Calculated properties

| Compound | Case | Theory | Remark | Result |
|---|---|---|---|---|
| amorphous mixed oxide of indium, gallium and zinc in the atomic proportions 3:2:1 | O atom (bonded to 3 In and 1 Ga; 3.21 Å from the defect) at an O vacancy (charge 0; the missing O was bonded to 1 In, 1 Ga and 1 Zn; nearest metals Zn at 1.6 Å, Ga at 1.6 Å, In at 2.2 Å, Ga at 3.2 Å and Ga at 3.7 Å) | HSE06 on r²SCAN geometries | such values missed their lab check; a learned potential made the glass; the sign means little, as η is near 1 | quadrupole coupling C_Q of ¹⁷O 2.75 MHz |
| amorphous mixed oxide of indium, gallium and zinc in the atomic proportions 2:1:3 | O atom (bonded to 1 Ga and 4 Zn; 2.95 Å from the defect) at an O vacancy (charge +2; the missing O was bonded to 1 In, 1 Ga and 2 Zn; nearest metals Zn at 2.1 Å, Zn at 2.3 Å, In at 2.4 Å, Ga at 2.4 Å and Zn at 3.3 Å) | DFT-r2SCAN | such values missed their lab check; a learned potential made the glass | quadrupole coupling C_Q of ¹⁷O -1.37 MHz; field-gradient asymmetry η 0.80 |
| indium gallium oxide (amorphous, 2 In per 1 Ga) | O atom (bonded to 2 In and 1 Ga; 3.68 Å from the defect) at an O vacancy holding two H (charge +2; as one H on metal and a hydroxyl; the missing O was bonded to 2 In and 2 Ga; nearest metals Ga at 1.8 Å, Ga at 1.9 Å, In at 2.7 Å, In at 3.2 Å and Ga at 3.5 Å) | LAK on r²SCAN geometries | such values missed their lab check; a learned potential made the glass; includes a lasting rearrangement of the glass | quadrupole coupling C_Q of ¹⁷O 4.94 MHz |
| indium zinc oxide (amorphous, 1 In per 5 Zn) | O atom (bonded to 1 In and 2 Zn; 3.77 Å from the defect) at interstitial H (charge +1; as a hydroxyl; nearest metals Zn at 2.4 Å, Zn at 2.5 Å, Zn at 2.5 Å, Zn at 2.6 Å and In at 2.7 Å) | DFT-r2SCAN | such values missed their lab check; a learned potential made the glass; the sign means little, as η is near 1 | quadrupole coupling C_Q of ¹⁷O 3.43 MHz; field-gradient asymmetry η 0.99 |
| gallium zinc oxide (amorphous, 2 Ga per 1 Zn) | O atom (bonded to 2 Ga and 1 Zn; 1.81 Å from the defect) at an O vacancy with one H 4.1 Å away (charge -1; as H on metal; the missing O was bonded to 2 Ga and 1 Zn; the metals nearest to the vacant site are Zn at 1.3 Å, Ga at 1.4 Å, Ga at 2.5 Å, Ga at 3.3 Å and Ga at 3.7 Å) | DFT-r2SCAN | such values missed their lab check; a learned potential made the glass; metals trap two of the electrons; includes a lasting rearrangement of the glass | quadrupole coupling C_Q of ¹⁷O 5.07 MHz; field-gradient asymmetry η 0.72 |
| indium gallium oxide (amorphous, 1 In per 2 Ga) | O atom (bonded to 1 In and 2 Ga; 2.43 Å from the defect) at interstitial H (charge -1; as a hydroxyl; nearest metals Ga at 2.4 Å, Ga at 2.6 Å, In at 2.7 Å, Ga at 2.9 Å and In at 2.9 Å) | HSE06 on r²SCAN geometries | such values missed their lab check; a learned potential made the glass; metals trap two of the electrons, and in HSE06 such forms are almost never as stable as charge +1; includes a lasting rearrangement of the glass | quadrupole coupling C_Q of ¹⁷O 4.46 MHz |
| amorphous In-Ga-Zn oxide (In:Ga:Zn = 1:4:1) | O atom (bonded to 2 In and 1 Ga; 3.89 Å from the defect) at an O vacancy holding one H (charge -1; as H on metal; the missing O was bonded to 1 In, 2 Ga and 1 Zn; nearest metals Zn at 2.1 Å, In at 2.2 Å, Ga at 2.2 Å, Ga at 2.8 Å and Zn at 3.1 Å) | DFT-r2SCAN | such values missed their lab check; a learned potential made the glass; it may ionize in a larger cell; metals trap two of the electrons, and in HSE06 such forms are almost never as stable as charge +1 | quadrupole coupling C_Q of ¹⁷O 4.89 MHz; field-gradient asymmetry η 0.38 |
| gallium zinc oxide (amorphous, 5 Ga per 1 Zn) | O atom (bonded to 3 Ga; 3.10 Å from the defect) at interstitial H (charge -1; as a hydroxyl; nearest metals Ga at 2.5 Å, Zn at 2.5 Å, Ga at 2.6 Å, Ga at 2.7 Å and Ga at 2.9 Å) | DFT-r2SCAN | such values missed their lab check; a learned potential made the glass; metals trap two of the electrons | quadrupole coupling C_Q of ¹⁷O 5.68 MHz; field-gradient asymmetry η 0.39 |
| amorphous Ga-Zn oxide (Ga:Zn = 1:5) | O atom (bonded to 1 Ga and 2 Zn; 3.57 Å from the defect) at an O vacancy (charge +2; the missing O was bonded to 1 Ga and 2 Zn; nearest metals Zn at 1.8 Å, Zn at 1.8 Å, Ga at 2.9 Å, Zn at 3.1 Å and Zn at 3.5 Å) | LAK on r²SCAN geometries | such values missed their lab check; a learned potential made the glass | quadrupole coupling C_Q of ¹⁷O 4.36 MHz |
| gallium zinc oxide (amorphous, 1 Ga per 2 Zn) | O atom (bonded to 4 Zn; 2.81 Å from the defect) at an O vacancy (charge +2; the missing O was bonded to 2 Ga and 2 Zn; nearest metals Zn at 2.1 Å, Ga at 2.2 Å, Ga at 2.5 Å, Zn at 2.6 Å and Zn at 3.1 Å) | LAK on r²SCAN geometries | such values missed their lab check; a learned potential made the glass; includes a lasting rearrangement of the glass; the sign means little, as η is near 1 | quadrupole coupling C_Q of ¹⁷O 0.97 MHz |
| indium zinc oxide (amorphous, 2 In per 1 Zn) | O atom (bonded to 2 In and 2 Zn at 2.03 to 2.21 Å), melt-quench model no. 4, without defects | DFT-r2SCAN | such values missed their lab check; a learned potential made the glass | quadrupole coupling C_Q of ¹⁷O 3.42 MHz; field-gradient asymmetry η 0.88 |
| amorphous mixed oxide of indium, gallium and zinc in the atomic proportions 2:3:1 | O atom (bonded to 4 In; 2.96 Å from the defect) at an O vacancy holding one H (charge +1; as H on metal; the missing O was bonded to 1 In and 2 Ga; nearest metals Ga at 1.8 Å, In at 1.9 Å, Ga at 2.8 Å, Ga at 3.3 Å and Ga at 3.4 Å) | HSE06 on r²SCAN geometries | such values missed their lab check; a learned potential made the glass | quadrupole coupling C_Q of ¹⁷O 1.75 MHz |